Si at a Σ = 13 (510)[001] symmetric tilt GB in face-centred cubic Cu, ground-state interstitial site, Γ = 1/0.98 atoms/nm² by DFT-r2SCAN (remark: this method missed its lab check) → segregation energy ΔE_seg from a bulk Cu substitutional site (negative if bound) -0.11 eV
Co at the coincidence interface of Cu(111) with O-terminated α-Al2O3(0001), one solute atom per 0.72 nm², matched at 13:4 surface cells, rotated by 13.9°, Al2O3 strained by -4.2% and -4.2% by DFT-PBEsol (remark: not checked against measurements; an idealized interface, with no sites tried inside the Al2O3) → E_seg at the most favorable segregation site, relative to a substitutional site in bulk Cu (negative if bound) -1.06 eV
Nb at the coincidence heterointerface of Cu(111) on Si-terminated 3C-SiC(111), solute on the most compressed Cu site, one per 0.72 nm², 13:9 cell match, 13.9° rotation, SiC strain -1.4% and -1.4% by DFT-r2SCAN (remark: not checked against measurements; an idealized interface, with no sites tried inside the SiC) → segregation energy ΔE_seg from a bulk Cu substitutional site (negative if bound) -0.22 eV
F at the coincidence-type interphase boundary between (111)-oriented Cu and (0001)-oriented, Ta-terminated trigonal Ta2N, Γ = 1/0.72 atoms/nm², 13:9 interface supercell, twisted by 13.9°, Ta2N lattice strained -1.2% and -1.2% by DFT-r2SCAN (remark: not checked against measurements; an idealized interface, with no sites tried inside the Ta2N) → E_seg at the most favorable segregation site, relative to a substitutional site in bulk Cu (negative if bound) -1.18 eV
Ta at the coincidence interface of Cu(111) with O-terminated α-quartz SiO2(0001), one solute atom per 0.66 nm², matched at 4:1 surface cells, rotated by 0°, SiO2 strained by 2.8% and 2.8% by DFT-PBEsol (remark: not checked against measurements; an idealized interface, with no sites tried inside the SiO2; may depend strongly on the coverage) → E_seg at the most favorable segregation site, relative to a substitutional site in bulk Cu (negative if bound) -2.82 eV
As at the coincidence interface of Cu(111) with N-terminated TiN(111), one solute atom per 0.66 nm², matched at 4:3 surface cells, rotated by 30°, TiN strained by -2.4% and -2.4% by DFT-PBEsol (remark: not checked against measurements; an idealized interface, with no sites tried inside the TiN) → E_seg at the most favorable segregation site, relative to a substitutional site in bulk Cu (negative if bound) 0.07 eV
Se at the coincidence interface of Cu(111) with bcc Ta(110), 1 solute per 0.78 nm², 14:10 surface unit cell match, twist angle 10.2°, Ta strain 3.1% and -2.7% by DFT-r2SCAN (remark: not checked against measurements; an idealized interface, with no sites tried inside the Ta) → E_seg at the most favorable segregation site, relative to a substitutional site in bulk Cu (negative if bound) -0.86 eV
Ca at the coincidence interface of Cu(111) with Ru(0001), one solute atom per 0.72 nm², matched at 13:12 surface cells, rotated by 16.1°, Ru strained by -2.7% and -2.7% by RPBE (remark: not checked against measurements; an idealized interface, with no sites tried inside the Ru) → E_seg at the most favorable segregation site, relative to a substitutional site in bulk Cu (negative if bound) -0.49 eV
Sn at the coincidence interface of Cu(111) with two sheets of 2H-MoS2, solute on the most compressed Cu site, one per 1.04 nm², 19:12 cell match, 6.6° rotation, MoS2 strain -0.2% and -0.2% by r2SCAN+rVV10 (remark: not checked against measurements; an idealized interface, with no sites tried inside the MoS2) → segregation energy ΔE_seg from a bulk Cu substitutional site (negative if bound) 0.33 eV
chlorine at the coincidence-lattice interface between the (111) face of Cu and the (110) face of W, 1 solute per 1.11 nm², 10:8 surface unit cell match, twist angle 5.3°, W strain -0.3% and -2.3% by RPBE (remark: not checked against measurements; an idealized interface, with no sites tried inside the W) → E_seg at the most favorable segregation site, relative to a substitutional site in bulk Cu (negative if bound) -0.28 eV
V at the coincidence interface of Cu(111) with Ta-terminated WC-type TaN(0001), one solute atom per 0.66 nm², matched at 4:3 surface cells, rotated by 30°, TaN strained by -0.6% and -0.6% by RPBE (remark: not checked against measurements; an idealized interface, with no sites tried inside the TaN) → E_seg at the most favorable segregation site, relative to a substitutional site in bulk Cu (negative if bound) -0.51 eV
interfacial La in the Cu(111)/Si3N4(0001) coincidence interface (beta polymorph of Si3N4), Γ = 1/0.50 atoms/nm², 9:1 interface supercell, twisted by 0°, Si3N4 lattice strained -0.3% and -0.3% by DFT-PBEsol (remark: not checked against measurements; an idealized interface, with no sites tried inside the Si3N4) → E_seg at the most favorable segregation site, relative to a substitutional site in bulk Cu (negative if bound) -2.77 eV